{"formula": "bcc Mo(110) / bcc W(110) junction", "case": "listed from the bottom up, strained by up to 0.3%, each crystal's close-packed rows turned from the last one's by 32°", "xc": "LAK + Landauer transport", "remark": "the same calculation in r2SCAN missed its lab check; an idealized interface", "area-specific resistance [fΩ m²]": 1.72, "average reflection probability R for electrons incident from the lower Mo side [%]": 68.4, "average probability that an electron coming from the upper W is reflected [%]": 50.9, "Landauer G/A [×10¹⁵ S/m²]": 0.3469}
{"formula": "the reaction O2* → 2 O* on Rh(111) precovered with 1.9 (Cp) per nm²", "case": "1.57 nm² cell", "xc": "harmonic transition-state theory on rev-vdW-DF2", "remark": "this method missed its lab check on clean surfaces' barriers", "base-10 logarithm of the forward reaction rate constant in s⁻¹ at 200 °C": 12.5, "base-10 logarithm of the forward reaction rate constant in s⁻¹ at 300 °C": 12.6, "base-10 logarithm of the forward reaction rate constant in s⁻¹ at 400 °C": 12.6, "base-10 logarithm of the per-site reverse rate constant in s⁻¹ at 300 °C and unit coverages": -9.4}